DFT results

Q: What does r²SCAN give for FrPtF6 in R-3m, no. 166 (+2% equibiaxial strain in (0001))?
A: The lowest optical phonon at the zone centre (negative if imaginary) is 40.76 cm⁻¹.

Q: What does r²SCAN give for Sr4PbTe4Se in Cm?
A: The hole mass (harmonic mean over directions) is 0.330 m_e, the highest zone-centre vibration of the computed cell is 136.7 cm⁻¹ and the energy of mixing from Sr4PbSe5 and Sr4PbTe5 in the I4/m structure is 12.80 meV/atom.